{"compound": "MnTa2(P2O7)3", "space_group": "P21/c", "method": "r²SCAN+U", "E_f [eV atom⁻¹]": -2.64}
{"compound": "CsAgThSe3", "space_group": "Cmcm, No. 63", "method": "r²SCAN+rVV10", "E_f [eV atom⁻¹]": -1.55}
{"compound": "Mn5Ru", "space_group": "C2/m, No. 12", "method": "r2SCAN", "E_f [eV atom⁻¹]": -0.10}
{"compound": "Cu2MnTe4", "space_group": "Imma, No. 74", "method": "r2SCAN", "E_f [eV atom⁻¹]": -0.17}
{"compound": "Na2Ag2PuTe4", "space_group": "C2/m, No. 12", "method": "r²SCAN+rVV10", "E_f [eV atom⁻¹]": -0.82}
{"compound": "calcium imide (CaNH)", "space_group": "Pnma, No. 62", "method": "r2SCAN", "E_f [eV atom⁻¹]": -0.93}
{"compound": "Mn4GeSe8", "space_group": "R-3m", "method": "r2SCAN", "E_f [eV atom⁻¹]": -0.62}
{"compound": "AgTe2Se3", "space_group": "I4/mmm, No. 139", "method": "r²SCAN+rVV10", "E_f [eV atom⁻¹]": -0.01}
{"compound": "Sr2AlSiP", "space_group": "P21/m, No. 11", "method": "r²SCAN+rVV10", "E_f [eV atom⁻¹]": -0.78}
{"compound": "Hf6TiIn", "space_group": "P4/mmm, No. 123", "method": "r2SCAN", "E_f [eV atom⁻¹]": -0.05}
{"compound": "YCo3Cu2", "space_group": "P6/mmm, No. 191", "method": "r2SCAN", "E_f [eV atom⁻¹]": -0.09}
{"compound": "Na4CaSi2Se6", "space_group": "C2, No. 5", "method": "r2SCAN", "E_f [eV atom⁻¹]": -1.27}
{"compound": "manganese disulfate (Mn(SO4)2)", "space_group": "R3, No. 146", "method": "r²SCAN+U", "E_f [eV atom⁻¹]": -1.47}
{"compound": "NiPt2S4", "space_group": "Fd-3m", "method": "r2SCAN", "E_f [eV atom⁻¹]": -0.45}
{"compound": "Zr5Ru6Sb", "space_group": "Immm, No. 71", "method": "r2SCAN", "E_f [eV atom⁻¹]": -0.64}
{"compound": "Ti3Pd2Cu2As4", "space_group": "Pm, No. 6", "method": "r2SCAN", "E_f [eV atom⁻¹]": -0.62}
{"compound": "RbLiMnTe2", "space_group": "I-4m2, No. 119", "method": "r²SCAN+rVV10", "E_f [eV atom⁻¹]": -1.06}
{"compound": "FeNiRuAl", "space_group": "F-43m", "method": "r2SCAN", "E_f [eV atom⁻¹]": -0.41}
{"compound": "Fe4Rh5", "space_group": "I4/mmm, No. 139", "method": "r2SCAN", "E_f [eV atom⁻¹]": -0.07}
{"compound": "Ti27CuP16", "space_group": "Cm, No. 8", "method": "r2SCAN", "E_f [eV atom⁻¹]": -1.20}
{"compound": "Ta6Mo2Rh", "space_group": "C2/m", "method": "r2SCAN", "E_f [eV atom⁻¹]": -0.29}
{"compound": "Ba2CuMgNi2F14", "space_group": "P-1, No. 2", "method": "r²SCAN+U", "E_f [eV atom⁻¹]": -2.92}
{"compound": "Zn7Ga", "space_group": "Fm-3m, No. 225", "method": "r2SCAN", "E_f [eV atom⁻¹]": 0.05}
{"compound": "Ti2CCl2", "space_group": "R-3m, No. 166", "method": "r²SCAN+rVV10", "E_f [eV atom⁻¹]": -1.66}
{"compound": "CaBi4Cu3O12", "space_group": "Im-3, No. 204", "method": "r2SCAN", "E_f [eV atom⁻¹]": -1.14}
{"compound": "Re2OBr8", "space_group": "P-1, No. 2", "method": "r²SCAN+rVV10", "E_f [eV atom⁻¹]": -0.52}
{"compound": "Mg4PtAu", "space_group": "R-3m, No. 166", "method": "r2SCAN", "E_f [eV atom⁻¹]": -0.55}
{"compound": "TiMoAs2", "space_group": "P-3m1, No. 164", "method": "r2SCAN", "E_f [eV atom⁻¹]": -0.60}
{"compound": "C14H11BrN2O4", "space_group": "P-1, No. 2", "method": "r²SCAN+rVV10", "E_f [eV atom⁻¹]": -0.14}
{"compound": "CaCuF6", "space_group": "R-3m", "method": "r2SCAN", "E_f [eV atom⁻¹]": -2.36}
{"compound": "Ta5AlB2", "space_group": "I4/mcm", "method": "r2SCAN", "E_f [eV atom⁻¹]": -0.54}
{"compound": "Li2FePuO6", "space_group": "R3, No. 146", "method": "r²SCAN+U", "E_f [eV atom⁻¹]": -2.13}